{"formula": "ScB3N4", "sg": "No. 25", "xc": "DFT (r2SCAN)", "remark": "doubtful: the gap is so narrow that the bands may be crossed or inverted", "calculated direct band gap [eV]": 0.393}
{"formula": "BiNbO4", "sg": "No. 65", "xc": "PET-OMAD-S (machine-learned potential)", "B0 [GPa]": 154}
{"formula": "ordered InAs0.5Sb0.5", "sg": "No. 156", "xc": "PET-OMAD-S (machine-learned potential)", "wavenumber of the lowest-lying optical phonon at the Brillouin zone centre (negative if imaginary) [1/cm]": 36.04}
{"formula": "InSbSe2Te", "sg": "No. 160", "case": "lattice parameters set to BiSbSe2Te values", "xc": "LAK", "calculated direct band gap [eV]": 1.188}